DFT results

the gas-phase proton-transfer reaction TiF4 + H2O2 → Ti(OOH)F3 + HF was studied in PBE0-D3(BJ)//ωB97X-D3(BJ) (remark: the same calculation in ωB97M-V missed its lab check on transition metals' reaction enthalpies), where its Δ_rH(298 K) equals 23.0 kJ mol⁻¹. Within ωB97M-V/SMD//B3LYP-D4, Ge–Ge bond rupture on H₂O attack in aqueous medium (germanium represented by the cluster GeH(GeH3)2–GeH3) (3 additional explicit water molecules, pure water, direct pathway without an adduct) (remark: this method missed its lab check; no saddle was found, so a constrained structure stands in for it) is found to have a free-energy barrier from the infinitely separated reactants to the first TS at 25 °C (Ge–O bond formation, Ge–Ge bond rupture and H transfer) of 176.7 kJ mol⁻¹. the gas-phase dissociation CH2=CMeCOOMe⁺ → CH3OCO⁺ + CH3CCH2 (parent molecule: methyl methacrylate) was studied in ωB97M-V//ωB97X-D3(BJ) (remark: not checked against measurements), where its E_diss at 0 K equals 2.29 eV. Within ωB97M-V//ωB97X-D3(BJ), the gas-phase dissociation InH2Et⁻ → InHEt⁻ + H (remark: not checked against measurements) is found to have an E_diss at 0 K of 2.17 eV.